{"formula": "ScMg2Ag6", "sg": "C2/c, monoclinic", "xc": "r2SCAN", "calculated VBM–CBM gap [eV]": 0.00}
{"formula": "Au2AlSn2", "sg": "Cmc2_1, orthorhombic", "xc": "r2SCAN", "CIELAB lightness": 82, "CIE a*": 0.00, "b* value": 2, "chroma in the CIE L*a*b* colour space": 2}